NbRuTa (Fmmm) by SevenNet-l3i5 (machine-learned potential) => lowest optical phonon at the zone centre (negative if imaginary) 63.12 cm⁻¹